DFT results

CaTiGeO₅ (C2/c) by HSE06 → theoretical smallest direct gap 4.53 eV, theoretical band gap including spin-orbit coupling 4.48 eV
Ag₂CdSiTeS₃ (Cm), substitutional Ge impurity at the Te site (GeTe) by r2SCAN, against HSE06's band edges → acceptor energy level EA measured from the top of the valence band 1.10 eV, energy separation between the deepest defect level and the nearest band edge 0.39 eV, defect PL peak position 0.78 eV, classical energy barrier to non-radiative capture at the defect 0.47 eV